Calculated properties

1. Co(acac)2 adsorbed on α-cristobalite SiO2(101) with 4.9 single silanols per nm², coverage 0.61 per nm², intact: HSE06-D3//r2SCAN+rVV10 (remark: the same calculation in r2SCAN+rVV10 missed its lab check) adsorption energy (negative if bound) -1.39 eV